a-SiO2 slab with 4.1 surface OH per nm², MoO2Cl2 adsorbed on a full inhibitor layer of bis(dimethylamino)dimethylsilane (bound by SiMe2(NMe2)2 + H* → SiC4H12N* + C2H7N; 2.1 per nm²), 1.45 nm² cell, gas at 10 Pa | transition-state theory on rev-vdW-DF2//r2SCAN+rVV10 (remark: not checked against measurements; one patch of a glass that a learned potential made; the slab has a lower form; with estimated vibrations) | log10 of the equilibrium fractional coverage by the intact molecule, ignoring reactions (400 °C): -8.1